Calculated properties

Task: estimate the WC result for Mg2CdZnO4 in R3m.
Answer: volume per atom 10 Å^3/atom

Task: estimate the LDA result for rhombohedral Cs4HgP2 in R-3m.
Answer: calculated Eg 0.6 eV